Computed values

We ran PBEsol+DMFT on Mo2TaTe6 in P-6m2 and found that its largest lasting magnetic moment of any d shell in the paramagnetic regime is 0.019 Bohr magnetons, its largest unscreened (instantaneous) d-shell local moment is 1.794 Bohr magnetons and its mass enhancement factor is 1.003.
When Zr4Ir2Co in R-3m (at 8 GPa) is calculated with PBEsol+DMFT, the largest lasting magnetic moment of any d shell in the paramagnetic regime is 0.661 Bohr magnetons, the largest unscreened (instantaneous) d-shell local moment is 1.550 Bohr magnetons and the mass enhancement factor is 1.492.
When Pt2CoAl3 in P4/mmm is calculated with PBEsol+DMFT, the largest lasting magnetic moment of any d shell in the paramagnetic regime is 0.236 Bohr magnetons, the largest unscreened (instantaneous) d-shell local moment is 1.319 Bohr magnetons and the mass enhancement factor is 1.234.
When CrRbSe2O8 in P-3 is calculated with PBEsol+DMFT, the largest lasting magnetic moment of any d shell in the paramagnetic regime is 2.922 Bohr magnetons and the largest unscreened (instantaneous) d-shell local moment is 3.064 Bohr magnetons.